GGA-PBEsol predicts that AlInSb₂ in P6̄m2 has a N(E) within ~0.2 eV of EF of 0.652 states/eV per atom and an average Fermi velocity of 5.799 10⁵ m/s.
GGA-PBEsol gives fcc elemental iron (remark: not the ground state) a N(E) within ~0.2 eV of EF of 1.593 states/eV per atom, an average Fermi velocity of 3.674 10⁵ m/s, a degree of spin polarisation around EF of 7.50 % and a highest spin moment of any atom of 0.965 μ_B. Measurements on Fe (Fm-3m) find an ordered moment of 0.7 μB (fcc, for Fe, metastable fcc phase).
GGA-PBE gives Ni₂Pt₃Ge₂Si₃ in Cmmm (under an applied pressure of 4 GPa) a N(E) within ~0.2 eV of EF of 0.409 states/eV per atom.
r²SCAN gives rhenium tetraboride in Immm a N(E) within ~0.2 eV of EF of 0.199 states/eV per atom.
SCAN gives Ga₂TeS in P4/mmm (under an applied pressure of 4 GPa) a N(E) within ~0.2 eV of EF of 0.291 states/eV per atom and an average Fermi velocity of 10.09 10⁵ m/s.
LDA gives GaCCl in P3̄m1 (remark: doubtful) a N(E) within ~0.2 eV of EF of 0.119 states/eV per atom.
GFN1-xTB (tight binding) gives PtNbSe₄ in P2/m a N(E) within ~0.2 eV of EF of 1.082 states/eV per atom, an arithmetic mean of the Voigt and Reuss shear moduli of 21.96 GPa, a modulus of elasticity (Hill average) of 59.37 GPa and a Hill-averaged Poisson ratio of 0.352.
revPBE gives RhAl4 in I4/m (on the lattice of CoAl4) a N(E) within ~0.2 eV of EF of 0.322 states/eV per atom.